Calculated properties

## rubidium potassium selenide Rb<sub>5</sub>K<sub>7</sub>Se<sub>6</sub> [Amm2]
r2SCAN+rVV10 results
remark: without LO-TO splitting
top zone-centre optical mode: 164 cm-1

## NbO<sub>2</sub>F [P4/mmm]
DFT (r2SCAN) results
remark: without LO-TO splitting
top zone-centre optical mode: 465 cm-1

## niobium oxide Nb<sub>2</sub>O<sub>5</sub> [P1]
DFT (r2SCAN) results
remark: without LO-TO splitting
top zone-centre optical mode: 1012 cm-1
observed: Nb2O5 (H, P2/m): highest zone-centre phonon = 995 cm⁻¹ (298 K)

## Tl3Ag2SbTe4 [C2/m]
r2SCAN+rVV10 results
remark: without LO-TO splitting
top zone-centre optical mode: 127 cm-1

## PbLuCuSe<sub>2</sub>S [Pnma]
DFT (r2SCAN) results
remark: without LO-TO splitting
top zone-centre optical mode: 268 cm-1

## SrC4O4 [I4/mcm]
DFT (r2SCAN) results
remark: without LO-TO splitting
top zone-centre optical mode: 1829 cm-1

## NaLi<sub>3</sub>(BF<sub>4</sub>)<sub>4</sub> [P2/m]
DFT (PBEsol) results
remark: without LO-TO splitting
top zone-centre optical mode: 1147 cm-1

## Rb2HgF4 [I4/mmm]
r2SCAN+rVV10 results
remark: without LO-TO splitting
top zone-centre optical mode: 401 cm-1